Computed values

amorphous In-Ga-Zn-O (In:Ga:Zn = 5:1:6), O atom (bonded to 1 In, 1 Ga and 1 Zn at 1.83 to 2.09 Å), undefected host, quenched structure no. 5 by LAK on r2SCAN geometries (remark: such values missed their lab check; a learned potential made the glass) → ¹⁷O QCC (C_Q) 4.37 MHz
e⁻ + AsH2(bis(trimethylsilyl)amide) → AsH2 + rearranged bis(trimethylsilyl)amide⁺ + 2 e⁻ in the gas phase, hmds: bis(trimethylsilyl)amido by B2GP-PLYP-D3(BJ)//ωB97X-D3(BJ) (remark: not checked against measurements) → thermochemical onset at 0 K 8.53 eV
Zn/Ti co-doped rocksalt Al0.75Sc0.25N with 8.33% Zn and 8.33% Ti on the cation sites, no applied stress, one SQS realization with cell contents Al28Sc12Ti4Zn4N48 by r2SCAN+rVV10 (remark: not checked against measurements) → a lattice parameter 4.208 Å
clean MgO(100) surface, ordered monolayer of the thiol C8H18S (R-SH → RS* + H*, R = octyl, H* on a surface anion), 4.55 × 10¹⁴ molecules/cm², 2 per cell by optB88-vdW on rev-vdW-DF2 geometries (remark: not checked against measurements; protons moved, so the layer isn't quite the equation's product) → average reaction energy per adsorbate (uncoated surface and gas as reference, negative = favourable) -1.50 eV
ordered Ga0.875Al0.125As [No. 216], F_As, site 16e of an ordered alloy, neighbours 1×Al and 3×Ga, ⟨d⟩ = 2.45 Å by r2SCAN with HSE06 band edges (remark: a further charge may be stable) → most positive thermodynamically stable charge state 2 e, lowest stable charge state q 0.00 e
germanium (Ge) [No. 227], ordered Sb-for-Ge substitution (1 per 16 Ge sites), Ge15Sb (R3m), uncharged cell by RPBE → lattice constant a_avg expressed for the parent unit cell 5.921 Å
niobium nitride (NbN) [No. 225], stretched along [111] with all other stress components relaxed to a constant 2 GPa hydrostatic tension, stress and strain in excess of their hydrostatic values by r2SCAN (remark: in r2SCAN the structure is unstable, or nearly so, even before it's strained) → H(ε = 15%) − H(ε = 0) in tension 124.5 meV atom⁻¹, H(ε = 17.5%) − H(ε = 0) in tension 167.4 meV atom⁻¹, H(ε = 20%) − H(ε = 0) in tension 220.8 meV atom⁻¹, H(ε = 22.5%) − H(ε = 0) in tension 285.4 meV atom⁻¹, H(ε = 25%) − H(ε = 0) in tension 361.4 meV atom⁻¹, H(ε = 27.5%) − H(ε = 0) in tension 448.3 meV atom⁻¹
baddeleyite (zirconia), Si_Zr–Si_Zr pair, q = 0 by r2SCAN (remark: such values missed their lab check) → O 1s initial-state CLS (binding-energy scale, perfect-crystal reference) of one atom at a distance of 2.8 Å from the defect centre 0.14 eV, O 1s initial-state CLS (binding-energy scale, perfect-crystal reference) of one atom at a distance of 2.9 Å from the defect centre 0.19 eV, O 1s initial-state CLS (binding-energy scale, perfect-crystal reference) of one atom at a distance of 3.4 Å from the defect centre 0.13 eV, O 1s initial-state CLS (binding-energy scale, perfect-crystal reference) of one atom at a distance of 3.5 Å from the defect centre -0.57 eV, O 1s initial-state CLS (binding-energy scale, perfect-crystal reference) of one atom at a distance of 3.9 Å from the defect centre -0.72 eV, O 1s initial-state CLS (binding-energy scale, perfect-crystal reference) of one atom at a distance of 4.5 Å from the defect centre -0.70 eV
the product complex of the gas-phase protolysis RuOF4 + (CH3)3CNH2 → RuO((CH3)3CNH)F3 + HF, singlet by ωB97X-D3(BJ) → entropy difference ΔS vs. free reactants (298 K, 1 bar) -153.5 J/(mol K), internuclear distance R(F–H) of the additional bond between the two reactant fragments 1.94 Å, Mayer bond index of the additional F–H bond joining the two reactants 0.12, internuclear distance R(O–N) of the additional bond between the two reactant fragments 2.80 Å, Mayer bond index of the additional O–N bond joining the two reactants 0.19, Hirshfeld charge of the first reactant fragment -0.25 e
a-SiO2/a-InGaZnO4 stack, In atom (bonded to 5 O at 2.08 to 2.20 Å; 3.4 Å from the defect's centre; 6.4 Å into the amorphous InGaZnO4 from the other interface) at an O vacancy with added 2 H (charge +4; 6.0 Å into the amorphous InGaZnO4 from the interface) in a stack by r2SCAN ΔSCF on HSE06 geometries (remark: atoms' shifts narrowly missed their lab check; one small model of the interface; includes a wider rearrangement of the stack; an unsure alignment; the passivant doesn't stay bonded at the defect) → In 3d core-electron binding energy shift (ΔCEBE), zeroed at the interior average of the amorphous InGaZnO4 film without the defect 0.92 eV
orthorhombic (Pca2_1) Hf0.5Zr0.5O2(001) ferroelectric capacitor with Cr(110) electrodes at zero bias, 8 cation planes thick, ordered alloy, bcc Cr strained to fit the film, abrupt single-domain model, polarization counted from cubic fluorite, polarized from bottom to top, with one O moved from the film's outermost layer into the electrode at the top interface, one per 79 Å², neutral cell, planes counted from the interface that the polarization points away from by r2SCAN+rVV10 (remark: not checked against measurements; the electrode is strained by up to 5.4%) → PDOS of cation plane 1 at the Fermi level 0.10 per eV per cation, PDOS of cation plane 2 at the Fermi level 0.0068 per eV per cation, PDOS of cation plane 3 at the Fermi level 0.00031 per eV per cation, PDOS of cation plane 4 at the Fermi level 2.8e-05 per eV per cation, PDOS of cation plane 5 at the Fermi level 5.5e-05 per eV per cation, PDOS of cation plane 6 at the Fermi level 0.00071 per eV per cation
a Ge vacancy near the interface of SiO2 on Ge(001), 7.7 Å into the Ge from interface 1, at a site bonded to 4 Ge by HSE06 (remark: one site in one model; not converged with the cell's size; this method missed its lab check) → U_eff (q = 0) 0.29 eV, U_eff (q = -1) 0.17 eV, U_eff (q = -2) 0.52 eV, U_eff (q = -3) 0.29 eV
beta-gallium oxide [No. 12], Mg_Ga–Mg_Ga pair, charge +1, spin 3/2, on the Ga site with 6 O at a mean 2.00 Å and the Ga site with 6 O at a mean 2.00 Å, about C1 symmetry, nucleus: Ga with 4 O at 1.81 to 1.91 Å, 3.63 Å from the atom with the most spin by HSE06 (remark: the isotropic part lacks core polarization) → A_iso(⁶⁹Ga) -26.9 MHz, ⁶⁹Ga anisotropic hyperfine parameter b (A∥ = a + 2b) 0.75 MHz
Ni replacing Ru at the metastable variant of the coincidence interface between RuAl(110) and α-quartz SiO2(0001) with O termination, Ru-site substitutional solute 0.6 Å off the interface plane, 1 solute per 1.26 nm², 10:6 surface-cell ratio, 0° in-plane rotation, SiO2 under 1.1% and -1% strain by r2SCAN (remark: not checked against measurements; an idealized interface, with no sites tried inside the SiO2; the partner has distorted; the clean interface may be only metastable; the host has moments that may be an artifact; the interface was relaxed in a higher electronic state) → bulk-to-segregation-site energy difference for the solute, substitutional in bulk RuAl as reference (negative = exothermic segregation) -0.43 eV
gaseous BMe2(SiMe3), name: dimethyl(trimethylsilyl)borane by ωB97M-V//ωB97X-D3(BJ) (remark: not checked against measurements; more diffuse functions might bind the anion more; the ion is at best metastable) → adiabatic electron affinity EA_ad -0.12 eV, vertical detachment energy of the anion 0.20 eV
amorphous In-Ga-Zn-O (In:Ga:Zn = 2:1:2), O atom (bonded to 2 In and 2 Ga; 3.38 Å from the defect) at an O vacancy (charge 0; the missing O was bonded to 2 In and 1 Zn; nearest metals In at 1.9 Å, Zn at 2.3 Å, Zn at 2.6 Å, In at 2.7 Å and Zn at 3.2 Å) by HSE06 on r2SCAN geometries (remark: such values missed their lab check; a learned potential made the glass; it may ionize in a larger cell) → ¹⁷O QCC (C_Q) 4.03 MHz